N occupying the oxygen site in underdense a-InGaZnO4 (ρ = 5.24 g cm⁻³), O site originally coordinated by two Ga at 1.80 and 1.87 Å and one Zn at 1.95 Å
functional: r2SCAN
remark: a learned potential made the glass; not checked against measurements, and a related check on crystals missed; the RPA puts such levels lower in energy; one site in one model
transition level below conduction band (+1/-1): 0.82 eV